[r2SCAN+rVV10] an uncharged 180° domain wall in an NbOI2-type monolayer of TiOBr2, started between two chains, two walls per 2 cells (remark: not checked against measurements; the wall may be at a saddle, and functionals differ widely): domain wall energy (negative if stripe domains are favored) = 0.09 meV/Å, peak polar displacement between the walls normalised to that of the uniformly polarised layer = 1
[r2SCAN+rVV10] an uncharged 180° domain wall in a CuInP2S6-type monolayer of CuGaP2S6, started between two rows of mobile ions, two walls per 2 cells (remark: not checked against measurements; the wall may be at a saddle, and functionals differ widely): domain wall energy (negative if stripe domains are favored) = -8.00 meV/Å, peak polar displacement between the walls normalised to that of the uniformly polarised layer = 1.01